According to HSE06 hybrid DFT, Mg5CdTe6 (space group Pm) has a mass per unit volume of 4.066 g/cm^3, an average nearest-neighbor distance ⟨dNN⟩ of 2.801 Å, a cell parameter a of 7.940 Å, a b-axis length of 4.589 Å, a unit cell dimension c of 11.51 Å and a lattice angle β of the conventional cell of 103.3 °.

According to DFT (PBEsol), TiPd (space group P4/mmm) has a mass per unit volume of 8.385 g/cm^3, an average nearest-neighbor distance ⟨dNN⟩ of 2.726 Å, a cell parameter a of 3.320 Å, a unit cell dimension c of 2.772 Å and a mean bond length between the Ti site and its 14 nearest neighbours of 2.902 Å.

According to r2SCAN meta-GGA, MgB2Se2S2 (space group Cm) has a mass per unit volume of 3.332 g/cm^3, an average nearest-neighbor distance ⟨dNN⟩ of 2.061 Å, a cell parameter a of 9.988 Å, a b-axis length of 5.352 Å, a unit cell dimension c of 7.054 Å and a lattice angle β of the conventional cell of 134.9 °.

According to r2SCAN meta-GGA, Sc2SeS2 (space group Pm) has a mass per unit volume of 3.366 g/cm^3, an average nearest-neighbor distance ⟨dNN⟩ of 2.547 Å, a cell parameter a of 6.570 Å, a b-axis length of 3.773 Å, a unit cell dimension c of 9.496 Å and a lattice angle β of the conventional cell of 102.4 °.